We ran N12 on an antimony-on-mercury substitution (Sb_Hg) in In4HgSeTe2 (space group #10) (on 1 of 4 sublattice sites) and found that its density of states within about 0.4 eV of the Fermi energy is 0.383 states/eV per atom.

We ran LDA on a copper-on-zinc substitution (Cu_Zn) in NaZnSeH (space group #166) (on 1 of 8 sublattice sites) (remark: doubtful: the moment doesn't fit the electron count, so bands are partly filled on this k-mesh) and found that its net spin magnetization integrated over the cell is 0.883 μB and its largest single-site spin moment (m_max) is 0.249 μB.

When Ti3FeIr2 (space group #123) is calculated with TASK, the calculated band gap Eg is 0.00 eV.

We ran r2SCAN on a neutral rhodium-site vacancy (V_Rh) (site 2 of 2) in Rh3Pt (space group #139) (32-atom supercell) and found that its density of states within about 0.4 eV of the Fermi energy is 1.459 states/eV per atom.

We ran r2SCAN on Pd substituting for Rh (site 2 of 3) in La2Rh4AgAs3 (space group C222) (1 in 12) and found that its unit cell dimension a is 5.991 angstrom, its cell parameter along the b axis is 6.011 angstrom, its c is 10.51 angstrom, its mean dopant-site bond length (CN = 4) is 2.562 angstrom and its change in cell volume per atom is 0.607 %.

We ran HSE06 on Mo5Ge3 (space group C2/c) and found that its density of states within about 0.4 eV of the Fermi energy is 0.493 states/eV per atom.

We ran r2SCAN on a nitrogen-on-oxygen substitution (N_O) in CaOF (space group #12) (25% N doping) and found that its calculated HOMO-LUMO energy gap ΔEHL is 1.096 eV.

When a neutral indium-site vacancy (V_In) (site 3 of 4) in In2GaAlSb4 (space group #6) (32-atom supercell, referenced to the pure elements) is calculated with r2SCAN, the E_f is 2.66 eV.

We ran LDA on a sheet of SnGeS2Se2 (space group Cm) (2 layers) and found that its orientationally averaged effective hole mass (harmonic average) is 0.433 m_0.

We ran r2SCAN on the (10-10) V2Fe3Si surface (space group #194) (film thickness 12.0 Å) (remark: doubtful) and found that its average nearest-neighbor distance ⟨dNN⟩ is 2.415 angstrom, its z_max − z_min of the slab's atomic positions is 11.13 angstrom and its shortest nearest-neighbor distance is 2.237 angstrom.

We ran N12 on the (0 1 0) Y3Ru2Ge4 surface (space group #12) (film thickness 6.4 Å) (remark: doubtful: it includes the strain energy of another functional's geometry) and found that its specific surface energy is 1.63 J/m².

When Hf2SSe3 (space group #10) is calculated with MS-PBEl, the average electron effective mass is 0.46 m_0.

We ran HSE06 on a neutral indium-site vacancy (V_In) in InAsO4 (space group #63) (36-atom supercell) and found that its calculated HOMO-LUMO energy gap ΔEHL is 1.797 eV, its net spin magnetization integrated over the cell is 3 μB and its largest single-site spin moment (m_max) is 0.759 μB.

We ran r2SCAN on the (101) surface of EuRu2As2 (space group I4/mmm) (11.6 Å film) and found that its calculated band gap Eg is 0.00 eV.

We ran r²SCAN+rVV10 on Mn2FePtPd8 (space group #8) and found that its magnetic moment per atom is 1.20 Bohr magnetons per atom.

We ran HSE06 on a vanadium-on-niobium substitution in NbGaF6 (space group #148) (on 1 of 4 sublattice sites) (remark: doubtful) and found that its calculated largest energy gap near the Fermi level is 2.601 eV.

We ran HSE06 on Mo substituting for Zr (15-fold site) in MgZr3N (space group Cmcm) (1 in 18) and found that its density of states within about 0.4 eV of the Fermi energy is 0.435 states/eV per atom.

We ran HSE06 on a neutral lithium interstitial defect (Li_i) in Cd5ZnS5Se (space group #8) (36-atom supercell) and found that its calculated largest energy gap near the Fermi level is 1.934 eV and its calculated HOMO-LUMO energy gap ΔEHL is 0.000 eV.

When a zirconium-on-titanium substitution (Zr_Ti) (12-fold site) in Ti3B2 (space group #127) (on 1 of 18 sublattice sites) is calculated with TPSS (remark: doubtful: it includes the strain energy of another functional's geometry), the energy of substitution is 0.83 eV.

When the (0 1 0) La2In surface (space group #62) (film thickness 5.5 Å) is calculated with HSE06, the work function φ is 2.86 eV.

We ran HSE06 on Ga4SiGeTe2 (space group #82) and found that its mean atomic volume is 26.4 Å^3/atom.

When Nb4Mo5 (space group P-3m1) is calculated with WC, the density of states within about 0.4 eV of the Fermi energy is 0.570 states/eV per atom.

We ran PBEsol on a hafnium-on-zirconium substitution (Hf_Zr) in half-Heusler ZrPdGe (on 1 of 8 sublattice sites) and found that its energy of substitution is 0.21 eV.

When an arsenic-on-tellurium substitution (As_Te) in CsRbHgTe (space group #216) (on 1 of 8 sublattice sites) is calculated with LDA (remark: doubtful: it includes the strain energy of another functional's geometry), the energy of substitution is 2.69 eV.

When Sr2Ga2Ge (space group C2/m) is calculated with optPBE-vdW (remark: doubtful: it includes the strain energy of another functional's geometry), the E_form is -0.54 eV/atom.

We ran optB86b-vdW on a gallium-on-silicon substitution (Ga_Si) in Pt5AgSi (space group #123) (on 1 of 4 sublattice sites) (remark: doubtful: it includes the strain energy of another functional's geometry) and found that its energy of substitution is 1.06 eV.

When As substituting for S (next to 1 Hg and 3 Zn) in Cd2HgZn3S6 (space group P3m1) (1 in 18) is calculated with N12 (remark: doubtful: it includes the strain energy of another functional's geometry), the energy of substitution is 2.08 eV.

We ran SevenNet-l3i5 (machine-learned potential) on a fluorine-on-oxygen substitution (F_O) in cubic antiperovskite Sr3SnO (on 1 of 7 sublattice sites) and found that its energy of substitution is 0.01 eV.

When the (0 0 1) Ti4In2C surface (space group #141) (film thickness 12.7 Å) is calculated with LDA, the density of states within about 0.2 eV of the Fermi energy is 1.034 states/eV per atom.

When a zinc-on-palladium substitution (Zn_Pd) (site 3 of 3) in PtPd5GeSi2 (space group #38) (on 1 of 20 sublattice sites) is calculated with r2SCAN, the density of states within about 0.4 eV of the Fermi energy is 0.176 states/eV per atom.

When a neutral Ga-on-Pd antisite in YRh2PdGa4 (space group R-3m) (32-atom cell, from the pure elements) is calculated with r²SCAN+D3(BJ), the E_f is 2.08 eV.

We ran rev-vdW-DF2 on In3GaSe3S (space group Cm) and found that its unit cell dimension a is 6.836 angstrom, its cell parameter along the b axis is 3.950 angstrom, its c is 16.62 angstrom, its density is 5.103 g/cm3, its average nearest-neighbor distance ⟨dNN⟩ is 2.596 angstrom and its average distance between Se and its 3 nearest neighbours is 2.610 angstrom.